Simulation summary

[HSE06 hybrid DFT] Bi2S3, sheet, +2% biaxial strain in its plane: electron affinity = 4.43 eV
[DFT (PBEsol)] tin iodide (SnI2), 2D sheet: electron affinity = 3.87 eV
[PW91] Sb2STe2, 2D sheet, in-plane εxx = εyy = +2.4%: electron affinity = 4.63 eV
[DFT (PBE)] Pt2HfSSe5, 2D sheet, uniaxial strain εxx = +2%, x ∥ shortest lattice vector (remark: doubtful): electron affinity = 4.75 eV
[DFT-LDA] Sn2S3Se, sheet (remark: doubtful): electron affinity = 5.45 eV
[HSE06 hybrid DFT] GaTeCl, 2D sheet: electron affinity = 3.91 eV
[r2SCAN meta-GGA] BN, 2D sheet, in-plane εxx = εyy = -1%: electron affinity = 0.78 eV
[DFT (PBEsol)] Ti2S3Se, 2D sheet: electron affinity = 5.91 eV